First-principles data

1. hydroxyl-terminated beta-Ga2O3 (010) surface carrying 5.8 OH/nm² at terminal sites and 5.8 OH/nm² at bridging sites, surface O atom (bonded to 2 Ga, and to Ga of the adsorbate; 1.7 Å below the adsorbate-free surface's top heavy atom) beside the adsorbed product of the step O-H* + GaMe3 → O-GaMe2* + CH4, adsorbate coverage of 0.73 per nm²: HSE06 ΔSCF on r2SCAN+rVV10 geometries (remark: its lab check passed, but had no case like this; the product may have lower forms) core-level O 1s binding energy (from the vacuum level of the adsorbate-free surface, calibrated to one measured line) 535.98 eV, core-level O 1s binding-energy shift (relative to the substrate's own line) 0.22 eV
2. bare (110)-oriented molybdenum surface, O atom (in C6H5CoO; bonded to C, and to 2 Mo of the surface) of the adsorbed product of the step CoCp(CO)2 → Co(C5H5)(CO)* + CO*, adsorbate coverage of 0.89 per nm²: r2SCAN ΔSCF on r2SCAN+rVV10 geometries (remark: its lab check passed, but had no case like this; the product may have lower forms) core-level O 1s binding energy (from the Fermi level, calibrated to one measured line) 531.16 eV
3. (-111)-oriented monoclinic HfO2 after surface hydroxylation (2.3 × 10¹⁴ terminal and 2.3 × 10¹⁴ bridging OH groups/cm²), O atom (bonded to C and Si, and to Hf of the surface; one of 2 alike) of intact adsorbed Si(OEt)4, adsorbate coverage of 0.76 per nm²: HSE06 ΔSCF on r2SCAN+rVV10 geometries (remark: its lab check passed, but had no case like this) core-level O 1s binding energy (from the vacuum level of the adsorbate-free surface, calibrated to one measured line) 536.73 eV, core-level O 1s binding-energy shift (relative to the substrate's own line) 1.54 eV
4. hydroxylated α-Al2O3(0001) slab carrying 15.3 bridging OH groups per square nanometer of surface, O atom (in C2F3O2; bonded to C; accepting an H bond from O) of the adsorbed product of the step OH* + CF3COOH → O2CCF3* + H2O, adsorbate coverage of 0.73 per nm²: HSE06 ΔSCF on r2SCAN+rVV10 geometries (remark: its lab check passed, but had no case like this; the product may have lower forms; less sure, as electrons probably drifted into a level that the hole pulls down) core-level O 1s binding energy (from the vacuum level of the adsorbate-free surface, calibrated to one measured line) 536.33 eV, core-level O 1s binding-energy shift (relative to the substrate's own line) 2.17 eV
5. dehydrated a-SiO2 surface carrying free OH groups (1.4 per nm²) alongside strained, exposed Si atoms, surface O atom (bonded to Si, and to Hf of the adsorbate; 0.9 Å below the adsorbate-free surface's top heavy atom; one of 2 alike) beside reacted HfBr4 (split into Br3Hf (on O and Si) and Br (on Si)), adsorbate coverage of 0.69 per nm²: HSE06 ΔSCF on r2SCAN+rVV10 geometries (remark: its lab check passed, but had no case like this; one small patch, and a learned potential made the glass; the surface is metastable, as it has a lower form; other products may be lower) core-level O 1s binding energy (from the vacuum level of the adsorbate-free surface, calibrated to one measured line) 536.84 eV, core-level O 1s binding-energy shift (relative to the substrate's own line) -1.32 eV
6. hydroxyl-covered monoclinic ZrO2(-111) with a bridging OH density of 4.5 × 10¹⁴ cm⁻², O atom (in C3H5O2; bonded to C; accepting 2 H bonds from O) of reacted EtCOOH (split into C3H5O2 (on Zr) and H (on O)), adsorbate coverage of 0.75 per nm²: HSE06 ΔSCF on r2SCAN+rVV10 geometries (remark: its lab check passed, but had no case like this; other products may be lower) core-level O 1s binding energy (from the vacuum level of the adsorbate-free surface, calibrated to one measured line) 536.27 eV, core-level O 1s binding-energy shift (relative to the substrate's own line) 1.64 eV
7. gaseous carbonyl fluoride (COF2), O atom (bonded to C), isolated molecule: r2SCAN ΔSCF on r2SCAN+rVV10 geometries core-level O 1s binding energy (from the vacuum level, calibrated to one measured line) 540.60 eV, core-level O 1s binding-energy shift (relative to O bonded to 2 H in gaseous H2O) 0.70 eV, initial-state part of the O 1s shift (relative to O bonded to 2 H in gaseous H2O) 1.36 eV, final-state (screening) part of the O 1s shift (relative to O bonded to 2 H in gaseous H2O) -0.66 eV
8. GaN(0001) with three OH and one H2O per four outermost Ga atoms, one on each, surface O atom (bonded to 2 H and Ga; donating an H bond to Cl, donating an H bond to O; level with the adsorbate-free surface's top heavy atom) beside the adsorbed product of the step O-H* + HfCl4 → O-HfCl3* + HCl, adsorbate coverage of 0.95 per nm²: PBEsol ΔSCF on r2SCAN+rVV10 geometries (remark: its lab check passed, but had no case like this; the slab has an unscreened polarization field; the surface is metastable, as it has a lower form; the slab's own field lowers the top's lines by roughly 0.2 eV against the substrate's; the product may have lower forms) core-level O 1s binding energy (from the vacuum level of the adsorbate-free surface, calibrated to one measured line) 538.05 eV
9. OH-terminated amorphous InGaZnO4 (6.9 OH nm⁻²), surface O atom (bonded to Zn and Ga, and to Ga of the adsorbate; 0.6 Å below the adsorbate-free surface's top heavy atom) beside the adsorbed product of the step O-GaMe2* + H2O → O-GaMe(OH)* + CH4 (earlier: GaMe3 binds at O-H and loses Me as CH4), adsorbate coverage of 0.86 per nm²: HSE06 ΔSCF on r2SCAN+rVV10 geometries (remark: its lab check passed, but had no case like this; one small patch, and a learned potential made the glass; the surface is metastable, as it has a lower form; the product may have lower forms) core-level O 1s binding energy (from the vacuum level of the adsorbate-free surface, calibrated to one measured line) 535.06 eV, core-level O 1s binding-energy shift (relative to the substrate's own line) 0.52 eV
10. clean Si(100)-p(2×2) with buckled dimers, O atom (in ClMoO2; bonded to Mo, and to Si of the surface) of the adsorbed product of the step MoO2Cl2 → MoO2Cl* + Cl*, adsorbate coverage of 0.85 per nm²: r2SCAN ΔSCF on r2SCAN+rVV10 geometries (remark: its lab check passed, but had no case like this; the product may have lower forms; less sure, as electrons probably drifted into a level that the hole pulls down) core-level O 1s binding energy (from the vacuum level of the adsorbate-free surface, calibrated to one measured line) 535.85 eV
11. bare MgO(100), surface O atom (bonded to 5 Mg, and to C of the adsorbate; 0.3 Å above the adsorbate-free surface's top heavy atom) beside intact adsorbed HCOOH, coverage 0.71 per nm²: PBEsol ΔSCF on r2SCAN+rVV10 geometries (remark: at best metastable, as a reacted form is lower) core-level O 1s binding energy (from the vacuum level of the adsorbate-free surface, calibrated to one measured line) 535.82 eV, core-level O 1s binding-energy shift (relative to the substrate's own line) 1.78 eV
12. 4H-SiC(0001) with each outermost Si capped by one OH, surface O atom (bonded to Si, and to Mo of the adsorbate; level with the adsorbate-free surface's top heavy atom) beside the adsorbed product of the step O-H* + MoO2Cl2 → O-MoO2Cl* + HCl, adsorbate coverage of 1.02 per nm²: r2SCAN ΔSCF on r2SCAN+rVV10 geometries (remark: its lab check passed, but had no case like this; an idealized termination; the product may have lower forms) core-level O 1s binding energy (from the vacuum level of the adsorbate-free surface, calibrated to one measured line) 535.59 eV